First-principles data

the reaction CH3OH* → CH3O* + H* on Ir(111) precovered with 3.9 CO per nm², 1.03 nm² cell by harmonic transition-state theory on RPBE//rev-vdW-DF2 -> 300 °C reverse rate constant per site at unit coverages, log10(k/s⁻¹) 9.5
I2* cracking to 2 atomic I* on a RhAl(110) slab with an Al/Rh mixed termination by harmonic transition-state theory on rev-vdW-DF2 (remark: this method missed its lab check on barriers; no saddle, as the path falls straight to the products; a reactant or product has no intact minimum) -> 300 °C reverse rate constant per site at unit coverages, log10(k/s⁻¹) -9.3
the reaction Si3H8* → SiH3SiHSiH3* + H* on Si-terminated MnP-type RhSi(011) (axes b < a < c) precovered with 4.4 CH2CHCH2 per nm², 1.58 nm² cell by harmonic transition-state theory on rev-vdW-DF2 (remark: this method missed its lab check on clean surfaces' barriers; the layer rearranges into a higher form than its reference, and a lower one may exist; a pose with a barely broken bond is lower; an adsorbed state may be short-lived; the saddle has no imaginary mode on a rigid slab; the barrier may be too low, as DFT didn't follow the whole path) -> 300 °C reverse rate constant per site at unit coverages, log10(k/s⁻¹) -0.3
the reaction SiH2I2* → SiHI2* + H* on Ru/Si-terminated CsCl-type RuSi(110) precovered with 3.1 PF3 per nm², 0.97 nm² cell by harmonic transition-state theory on optB88-vdW//rev-vdW-DF2 (remark: the same calculation in rev-vdW-DF2 missed its lab check on clean surfaces' barriers) -> 300 °C reverse rate constant per site at unit coverages, log10(k/s⁻¹) 4.4, log10 γ (reaction probability per gas-phase collision with the surface, no blocking by the layer, 300 °C) 0.0
H loss from adsorbed SiH4 to give SiH3* and H* on the Ni/Si termination of NiSi(111) after preadsorption of 6.9 Cl atoms nm⁻², lateral cell area: 1.16 nm² by harmonic transition-state theory on optB88-vdW//rev-vdW-DF2 (remark: the same calculation in rev-vdW-DF2 missed its lab check on clean surfaces' barriers; the layer rearranges into a higher form than its reference, and a lower one may exist) -> 300 °C reverse rate constant per site at unit coverages, log10(k/s⁻¹) 8.7
reaction RhO(Cp)* → RhO* + (Cp)* on Rh(100) by harmonic transition-state theory on RPBE//rev-vdW-DF2 -> 300 °C reverse rate constant per site at unit coverages, log10(k/s⁻¹) 4.5
reaction N2H4* → 2 NH2* on Ru(10-15) precovered with 2.2 tmm per nm², 1.35 nm² cell, tmm: trimethylenemethane by harmonic transition-state theory on rev-vdW-DF2 (remark: this method missed its lab check on clean surfaces' barriers; the layer has a lower arrangement that the search missed; counts from the reactant's rearranged layer; the search may have missed a lower arrangement of the layer) -> 300 °C reverse rate constant per site at unit coverages, log10(k/s⁻¹) -13.3
Ta(NH)I3* + H* → Ta(NH)I2* + HI* on the N-terminated ε-TaN(10-11) surface by harmonic transition-state theory on r2SCAN+rVV10//rev-vdW-DF2 (remark: the same calculation in rev-vdW-DF2 missed its lab check on barriers; the barrier may be far too high, as the path may not begin at the reactant's lowest pose) -> 300 °C reverse rate constant per site at unit coverages, log10(k/s⁻¹) -4.2
reaction WOF4* + Si* → WOF3* + SiF* on Si-terminated tetragonal WSi2(112) precovered with 12.9 O per nm², lateral cell area: 1.24 nm² by harmonic transition-state theory on r2SCAN+rVV10//rev-vdW-DF2 (remark: the same calculation in rev-vdW-DF2 missed its lab check on clean surfaces' barriers; the surface itself rearranges; the layer rearranges into a higher form than its reference, and a lower one may exist; the barrier may be too high, as the path starts above the reactants' lowest state; may include a further rebuilding of the surface) -> 300 °C reverse rate constant per site at unit coverages, log10(k/s⁻¹) -18.1
HCOOH* dissociation to COOH* + H* on N(CH3)2/Mo(110) with 4.5 N(CH3)2 species/nm², lateral cell area: 1.12 nm² by harmonic transition-state theory on RPBE//rev-vdW-DF2 (remark: the layer rearranges into a higher form than its reference, and a lower one may exist) -> 300 °C reverse rate constant per site at unit coverages, log10(k/s⁻¹) 5.2
SiHCl3* → SiHCl2* + Cl* elementary reaction on Si-terminated PtSi ((011) facet, axes b < a < c) with an F precoverage of 5.1 per nm², lateral cell area: 1.58 nm² by harmonic transition-state theory on rev-vdW-DF2 (remark: this method missed its lab check on clean surfaces' barriers; the surface itself rearranges; the layer rearranges into a higher form than its reference, and a lower one may exist) -> 300 °C reverse rate constant per site at unit coverages, log10(k/s⁻¹) -1.1
elementary step AlH(CH3)2* → AlH(CH3)* + CH3* on CoAl(110) (Al/Co termination) precovered with 6.6 Cl per nm², lateral cell area: 0.91 nm² by harmonic transition-state theory on rev-vdW-DF2 (remark: this method missed its lab check on clean surfaces' barriers; a bond is so stretched that an adsorbate may be little more than its pieces; an adsorbed state may be short-lived; the barrier may be too high, as the path starts above the reactants' lowest state; further bonds break past the saddle) -> 300 °C reverse rate constant per site at unit coverages, log10(k/s⁻¹) 7.0